gas-phase dissociation SiMe2(CF3) → SiMe2 + CF3 by PBE0-D3(BJ)//ωB97X-D3(BJ) (remark: not checked against measurements) => 0 K bond dissociation energy 2.75 eV
the gas-phase dissociation Nb(vinyl)F4 → Nb(vinyl)F3 + F by r2SCAN-D4//ωB97X-D3(BJ) (remark: not checked against measurements) => 0 K bond dissociation energy 5.46 eV